RPBE on r2SCAN+rVV10 geometries predicts that the W/o-Hf0.5Zr0.5O2/W stack in short circuit ((001)-oriented Pca2_1 film, (110)-oriented metal) (8 cation layers thick, ordered cation sublattice, bcc W matched to the film's in-plane cell, single-domain model with abrupt interfaces, polarization taken relative to cubic fluorite, Ru-substituted first electrode plane at the top interface) (remark: not checked against measurements; an electrode reconstructed; such voltages were far off in lab checks, mostly with the wrong sign) has a built-in voltage (top electron barrier minus bottom, at zero displacement field) of 0.34 V. LAK + Landauer transport gives H at the Σ9 (221)[1-10] symmetric tilt grain boundary in fcc Ir (interstitial impurity, 2.25 impurity atoms per nm²) (remark: the same calculation in r2SCAN missed its lab check on pure metals' clean boundaries; may not be converged) a specific resistance added to the clean boundary's of 0.027 fΩ m², a specific resistance of 0.701 fΩ m², a mean electron reflection probability of 57.5 % and a Landauer conductance per area of 0.8195 ×10¹⁵ S/m².